ordered HfCoIrGa₀.₅Al₀.₅ [P4̄m2, No. 115]; r²SCAN; average QTAIM atomic volume of Hf 12.0 Å3; average QTAIM atomic volume of Co 13.8 Å3; average QTAIM atomic volume of Ir 24.0 Å3; average QTAIM atomic volume of Ga 12.7 Å3; average QTAIM atomic volume of Al 6.4 Å3
Ba₃CuTa₂O₉ (barium copper tantalum oxide) [C2/m, No. 12]; r²SCAN; m_e* 5.00 m_e
CaV(BO₃)₂ [P1̄, No. 2]; r2SCAN+U; heat of formation -2.82 eV atom⁻¹
Sc3RhIn3Sn2 [P-62m]; r²SCAN; R(450 nm) 51 %; R(550 nm) 52 %; R(633 nm) 49 %; R(650 nm) 50 %
ordered Cu₃Ta₀.₅Nb₀.₅Se₄ [F4̄3m, No. 216]; r2SCAN with spin–orbit coupling; r2SCAN E_g w/ SOC 1.61 eV
ScMgSn2 [P4/mmm]; r²SCAN; calculated E_gap 0.00 eV
Rb₃NbTe₂Se₂ [Fmm2, No. 42]; r2SCAN+rVV10; shortest Nb–Se bond length 2.38 angstrom; shortest Nb–Te bond length 2.66 angstrom; shortest Rb–Se bond length 3.39 angstrom
CaSc₂Cu₄Si₄ (calcium scandium copper silicide) [Immm, No. 71]; r²SCAN; zz component of the Ca electric-field-gradient tensor in its principal axis system 1.39 ×10²¹ V/m²; Ca quadrupolar asymmetry parameter η_Q 0.16; magnitude of the Ca quadrupole coupling constant 1.37 MHz; highest pure quadrupole resonance frequency of calcium 0.294 MHz; zz component of the Sc electric-field-gradient tensor in its principal axis system 2.12 ×10²¹ V/m²; Sc quadrupolar asymmetry parameter η_Q 0.12
AgInSnSe3 [Cmcm]; r2SCAN+rVV10; heat of formation -0.45 eV atom⁻¹
intermetallic BaIr [P6₃/mmc, No. 194]; r2SCAN+rVV10; nearest-neighbour spacing d(Ir–Ir) 2.52 angstrom; shortest Ba–Ir bond length 3.30 angstrom
Sc₂MgFeC (scandium magnesium iron carbide) [P4/mmm, No. 123]; r²SCAN; average imaginary part of the interband relative permittivity (800–2500 nm) 32
intermetallic Pd₅CuAu₂ [I4/mmm, No. 139]; r²SCAN; heat of formation -0.08 eV atom⁻¹
KTlHfTe₃ (potassium thallium hafnium telluride) [P2₁/m, No. 11]; r2SCAN+rVV10; shortest Hf–Te bond length 2.78 angstrom; shortest Tl–Te bond length 3.26 angstrom; shortest K–Te bond length 3.47 angstrom
NiAu2Zn5 [I4/mmm]; r²SCAN; optical dielectric constant (real part, 633 nm) -5.5; absorptive part ε_2 of the complex permittivity for 633 nm light 14
CaPtSb [Pnma]; r²SCAN; PDOS(E_F) of calcium 3d orbitals per eV per atom of Ca 0.30; PDOS(E_F) of platinum 5d orbitals per eV per atom of Pt 0.32; PDOS(E_F) of antimony 5s orbitals per eV per atom of Sb 0.028; PDOS(E_F) of antimony 5p orbitals per eV per atom of Sb 0.49
AcMgHgH [P4/nmm]; r²SCAN; optical dielectric constant (real part, 633 nm) 6.9; absorptive part ε_2 of the complex permittivity for 633 nm light 18